Q: What does r2SCAN+rVV10 give for CdYAsSe (space group R3m)?
A: The electron effective mass is 0.19 m_e.

Task: estimate the r²SCAN result for Lu2NbBiO8 (space group C2, #5).
Answer: electron effective mass 1.31 m_e

Q: What does GGA-PBEsol give for BeCdSi2P4 (space group I-4, #82)?
A: The electron effective mass is 0.34 m_e.

Task: estimate the r²SCAN result for LiBaAlSb2 (space group I-4m2, #119).
Answer: electron effective mass 0.31 m_e